Crystal  Symmetry  Case  Theory  Remark  Ballistic conductance (Fermi level shifted by -0.2 eV) [G₀]  Ballistic conductance (Fermi level shifted by -0.1 eV) [G₀]  Ballistic conductance (Fermi level shifted by +0.1 eV) [G₀]  Ballistic conductance (Fermi level shifted by +0.2 eV) [G₀]
TaAs  I4₁md  free-standing [100] NW (diameter 0.62 nm), 6 atoms/cell, cell formula Ta₃As₃, 300 K, I ∥ wire axis  r²SCAN  not checked against measurements  4.98  4.97  4.98  4.67